Calculated properties

Task: estimate the r2SCAN result for orthorhombic Al3 Nb1 Ta2 W6 (Immm).
Answer: K0 226 GPa